DFT results

Cu4CdZnSn2S8 [P-42m], (001) surface / r²SCAN / surface formation energy 0.4 J m-2
intermetallic Nb2Sn [P4_2/mnm, No. 136], (210) face / r²SCAN / surface formation energy 1.5 J m-2
K2Si2O5 [C2/c, No. 15], (10-1) face / r²SCAN (remark: perhaps lowered by a distortion) / surface formation energy 0.6 J m-2
Zn2Sn2As3P [C2, No. 5], (201) face / r²SCAN / surface formation energy 0.8 J m-2
intermetallic Lu2In [P6_3/mmc, No. 194], (10-12) face / r²SCAN / surface formation energy 1.2 J m-2
intermetallic SrGa2 [P6/mmm, No. 191], (10-12) face / r²SCAN / surface formation energy 1.0 J m-2
intermetallic HfZnAl2 [P4/mmm, No. 123], (101) face / r²SCAN / surface formation energy 1.9 J m-2
cadmium beryllium telluride Cd2BeTe3 [Cmc2_1, No. 36], (310) face / r2SCAN+rVV10 / surface formation energy 0.4 J m-2
zirconium oxide Zr4O [R-3, No. 148], (2-1-13) face / PBEsol / surface formation energy 1.9 J m-2
intermetallic Nb3Pd [Cmmm, No. 65], (010) face / r²SCAN / surface formation energy 2.2 J m-2
thallium copper sulfide TlCu4S3 [P4/mmm, No. 123], (001) face / PBEsol / surface formation energy 0.2 J m-2
YRu2SiC [Cmcm, No. 63], (112) face / r2SCAN+rVV10 / surface formation energy 2.0 J m-2